Computed values

crystal, space group, system, functional, remark, formation energy [eV per atom], measured
Mg4CoCu, "P6222, #180", -, PBE, -, -0.02, -
wurtzite HgS, -, started as wurtzite, r²SCAN+D3(BJ), -, -0.23, "HgS (red, P3121): formation enthalpy = -13.9 kcal/mol (298 K)"
NdCoAuSi3, P-6m2, -, PBE, not the ground state, -0.35, -
TaN, "P63/mmc, #194", -, MACE-MPA-0 (machine-learned potential), -, -1.11, "TaN (phase not stated): formation enthalpy = -58.2 kcal/mol, or -1.26 eV/atom (298 K)"
KLaNb2O6, "P4/mmm, #123", -, r²SCAN+rVV10, doubtful: it includes the strain energy of another functional's geometry, -3.10, -
PbGeSi2O8, "C2, #5", -, r2SCAN, -, -2.10, -
Sc5AlN6, "Cm, #8", -, PET-OMAD-S (machine-learned potential), -, -1.82, -
HgBe3S2Se2, "Pmm2, #25", -, PET-MAD-S 1.6+D3(BJ) (machine-learned potential), -, -0.84, -
TaNbC2, Cm, -, r²SCAN+SOC, doubtful: it includes the strain energy of another functional's geometry, -0.71, -
ZrSnS4, "P-3m1, #164", -, rev-vdW-DF2, -, -1.11, -
CuIrAl, "Pmmm, #47", -, PET-OMat-S (machine-learned potential), -, -0.29, -
NaAuSe, "P4/nmm, #129", -, PBE, -, -0.46, -
PdCu2Sn, "P-6m2, #187", -, PBEsol, -, 0.08, -
ordered Cd0.5Zn0.5O, "R3m, #160", -, r2SCAN, -, -1.34, -
Ba2AlTaO6, "P4/mmm, #123", -, SevenNet-0+D3(BJ) (machine-learned potential), -, -3.08, -
ordered In0.5Sc0.5N, "P-4m2, #115", -, PET-OMAD-S (machine-learned potential), -, -0.86, -
Hf2ZrVS8, "P-3m1, #164", -, LDA, doubtful: it includes the strain energy of another functional's geometry, -1.47, -
TaW2CN2, P3m1, -, PBEsol, -, -0.58, -
Pt3CoNi8, "Pmmm, #47", -, PBE, doubtful: it includes the strain energy of another functional's geometry, -0.05, -
AgScO2, "I41/amd, #141", -, MACE-MPA-0+D3(BJ) (machine-learned potential), -, -2.25, -
NbTaSi2, Pmm2, -, PBEsol, -, -0.39, -
SnGeSb2S5, "R3m, #160", -, LDA, -, -0.32, -
Sr4Nb2O9, "P-3m1, #164", -, r2SCAN, -, -3.17, -
CoNiSi4, "R-3m, #166", -, SCAN, doubtful: it includes the strain energy of another functional's geometry, -0.42, -
Cs5RbBr6, "P2/m, #10", -, PBE, -, -1.84, -
Cd5Hg3Te8, Cm, -, PBE+D3(BJ), doubtful: it includes the strain energy of another functional's geometry, -0.24, -
In2GaAlO6, R3, -, rSCAN, doubtful: it includes the strain energy of another functional's geometry, -2.23, -
MnFeNi6, "P4/mmm, #123", -, MACE-MPA-0 (machine-learned potential), -, -0.11, -
PrNi2Bi2, "P4/nmm, #129", -, PBE, -, -0.34, -
CuO, "P63mc, #186", -, r2SCAN, doubtful: it includes the strain energy of another functional's geometry, -0.55, "CuO (tenorite, C2/c): formation enthalpy = -157.3 kJ/mol (298 K)"
Ti6CoCu, P-6m2, -, WC, doubtful: it includes the strain energy of another functional's geometry, -0.01, -
GaAl2PAs2, "P3m1, #156", -, LDA, -, -0.47, -